Calculated properties

TASK run on GeSnSiC3 (P1, No. 1) (remark: doubtful: the gap is so narrow that the bands may be inverted) finished: average electron effective mass = 0.29 m_0
BEEF-vdW run on Cs2NaAsBr6 (Fm-3m, No. 225), neutral native Br interstitial (Br_{i}), 30-atom simulation cell finished: total spin moment per cell = 1 μB, largest single-site spin moment (m_max) = 0.409 μB
r2SCAN+D3(BJ) run on PtV2Se6 (C2/m, No. 12), sheet, 1-layer finished: E_form = -0.58 eV atom⁻¹
DFT (PBEsol) run on Mg2Ga2S2Se3, Cl replacing S (Cl_{S}) in a sheet, with 12.5% chlorine (remark: doubtful) finished: total spin moment per cell = 0.124 μB, largest single-site spin moment (m_max) = 0.034 μB